Computed values

According to r²SCAN, MgMoO$_{4}$ (magnesium molybdate) (space group F$\bar{4}$3m, cubic) has a D$_{calc}$ of 1.97 g/cm³, an energy relative to competing phases of 69 meV atom⁻¹ and a cohesion energy of 5.54 eV atom⁻¹.

At the r²SCAN+rVV10 level, YCo$_{4}$Sn$_{2}$GeSb$_{9}$ (space group P1, triclinic) shows a D$_{calc}$ of 7.87 g/cm³ and a cohesion energy of 3.76 eV atom⁻¹.

At the r²SCAN level, Hf$_{2}$Al$_{4}$C$_{5}$ (space group R$\bar{3}$m, rhombohedral) shows a D$_{calc}$ of 6.73 g/cm³, an energy relative to competing phases of 19 meV atom⁻¹, a cohesion energy of 6.47 eV atom⁻¹ and a density of states at the Fermi level of 0.16 per eV per atom.

According to r²SCAN, Fe3Co3Ni2 (space group R-3m) has a D$_{calc}$ of 8.52 g/cm³, an energy relative to competing phases of 70 meV atom⁻¹, a cohesion energy of 4.79 eV atom⁻¹ and a density of states at the Fermi level of 0.69 per eV per atom.

According to r²SCAN, Cr$_{4}$CN$_{3}$ (space group P$\bar{6}$m2, hexagonal) has a D$_{calc}$ of 6.75 g/cm³, an energy relative to competing phases of 256 meV atom⁻¹, a cohesion energy of 4.88 eV atom⁻¹ and a density of states at the Fermi level of 0.39 per eV per atom.

According to r²SCAN+rVV10, Nb$_{6}$SnAs (space group F4$_{1}$32, cubic) has a D$_{calc}$ of 8.84 g/cm³, an energy relative to competing phases of 36 meV atom⁻¹, a cohesion energy of 6.21 eV atom⁻¹ and a density of states at the Fermi level of 0.85 per eV per atom.

At the r²SCAN level, NiBeSi (space group F$\bar{4}$3m, cubic) shows a D$_{calc}$ of 4.50 g/cm³, an energy relative to competing phases of 157 meV atom⁻¹, a cohesion energy of 4.62 eV atom⁻¹ and a density of states at the Fermi level of 0.38 per eV per atom.

At the r²SCAN level, ZrNbCuSi2As2 (space group P4/nmm) shows a D$_{calc}$ of 6.63 g/cm³, an energy relative to competing phases of 37 meV atom⁻¹, a cohesion energy of 5.08 eV atom⁻¹ and a density of states at the Fermi level of 0.29 per eV per atom.

According to r²SCAN, Zn$_{2}$SiO$_{4}$ (zinc silicate) (space group Pnma, orthorhombic) has a D$_{calc}$ of 5.02 g/cm³, an energy relative to competing phases of 63 meV atom⁻¹ and a cohesion energy of 4.91 eV atom⁻¹. In experiments on Zn2SiO4 (willemite, R-3), the density is 4 g/cm³ (specific gravity of mineral).

At the r²SCAN level, PdBe$_{4}$ (space group I4/m, tetragonal) shows a D$_{calc}$ of 5.05 g/cm³, an energy relative to competing phases of 97 meV atom⁻¹, a cohesion energy of 4.11 eV atom⁻¹ and a density of states at the Fermi level of 0.20 per eV per atom.

At the r²SCAN+rVV10 level, PbHfS$_{3}$ (space group R3c, rhombohedral) shows a D$_{calc}$ of 6.78 g/cm³, an energy relative to competing phases of 69 meV atom⁻¹ and a cohesion energy of 5.10 eV atom⁻¹. Experimentally, PbHfS3 (orthorhombic, Pnma) has a density of 6.84 g/cm³ (X-ray density).

According to r²SCAN, Ag$_{2}$Ni$_{3}$Mn$_{3}$FePd(AsO$_{4}$)$_{2}$(PO$_{4}$)$_{4}$ (space group C2, monoclinic) has a D$_{calc}$ of 4.95 g/cm³, an energy relative to competing phases of 65 meV atom⁻¹ and a cohesion energy of 4.86 eV atom⁻¹.

According to r²SCAN+rVV10, NF$_{3}$ (nitrogen trifluoride) (space group P2$_{1}$3, cubic) has a D$_{calc}$ of 2.17 g/cm³, an energy relative to competing phases of 7 meV atom⁻¹ and a cohesion energy of 2.39 eV atom⁻¹.

At the r²SCAN level, WCo2 (space group Cmcm) (no spin) shows a D$_{calc}$ of 14.09 g/cm³, a cohesion energy of 5.57 eV atom⁻¹ and a density of states at the Fermi level of 1.128 per eV per atom.

At the r²SCAN level, HfRhIr$_{2}$ (space group P4/mmm, tetragonal) shows a D$_{calc}$ of 18.22 g/cm³, an energy relative to competing phases of -2 meV atom⁻¹, a cohesion energy of 7.36 eV atom⁻¹ and a density of states at the Fermi level of 0.68 per eV per atom.

According to r²SCAN, Li$_{3}$P (lithium phosphide) (space group Fm$\bar{3}$m, cubic) has a D$_{calc}$ of 1.64 g/cm³ and an energy relative to competing phases of 39 meV atom⁻¹. Experiment gives Li3P (Na3As type, P63/mmc) a density of 1.43 g/cm³ (298 K).

At the r²SCAN level, MoON (space group P$\bar{6}$m2, hexagonal) shows a D$_{calc}$ of 5.61 g/cm³, an energy relative to competing phases of 186 meV atom⁻¹, a cohesion energy of 5.51 eV atom⁻¹ and a density of states at the Fermi level of 0.37 per eV per atom.

At the r²SCAN level, Ni$_{3}$MnO$_{7}$ (space group P$\bar{1}$, triclinic) shows a D$_{calc}$ of 5.76 g/cm³, an energy relative to competing phases of 69 meV atom⁻¹, a cohesion energy of 4.58 eV atom⁻¹ and a density of states at the Fermi level of 0.21 per eV per atom.

At the r²SCAN level, Ra$_{2}$ZrSi$_{2}$O$_{8}$ (space group P4bm, tetragonal) shows a D$_{calc}$ of 5.83 g/cm³, an energy relative to competing phases of 3 meV atom⁻¹ and a cohesion energy of 6.41 eV atom⁻¹.

According to r²SCAN, CaRhIr (space group Cmcm) has a D$_{calc}$ of 10.52 g/cm³, an energy relative to competing phases of -4 meV atom⁻¹, a cohesion energy of 5.38 eV atom⁻¹ and a density of states at the Fermi level of 0.70 per eV per atom.

According to r²SCAN, Cs$_{2}$CuTaSe$_{4}$ (space group Fddd, orthorhombic) has a D$_{calc}$ of 5.00 g/cm³, an energy relative to competing phases of 7 meV atom⁻¹ and a cohesion energy of 4.09 eV atom⁻¹.

At the r²SCAN level, KNaMgBr2Cl2 (space group Pnma) shows a D$_{calc}$ of 2.32 g/cm³, an energy relative to competing phases of 43 meV atom⁻¹ and a cohesion energy of 3.24 eV atom⁻¹.

At the r²SCAN level, SiO$_{2}$S (space group R$\bar{3}$m, rhombohedral) shows a D$_{calc}$ of 2.52 g/cm³, an energy relative to competing phases of 48 meV atom⁻¹ and a cohesion energy of 5.54 eV atom⁻¹.

According to r²SCAN, TlAuGeTe3 (space group I422) has a D$_{calc}$ of 7.11 g/cm³, an energy relative to competing phases of 6 meV atom⁻¹ and a cohesion energy of 2.87 eV atom⁻¹.